Computed values

Q: What does RPBE give for a two-dimensional structure of ordered W₀.₅Mo₀.₅Se₁.₅Te₀.₅?
A: The mean electron effective mass is 0.49 m_e.